DFT results

Within LAK on r2SCAN geometries, a Zn atom (bonded to 4 O at 1.91 to 2.02 Å) in a-Ga-Zn-O (cation ratio Ga:Zn = 5:1) (non-defective cell, melt-quench realization 5) (remark: such values missed their lab check; a learned potential made the glass) is found to have a quadrupole coupling C_Q of ⁶⁷Zn of 19.6 MHz.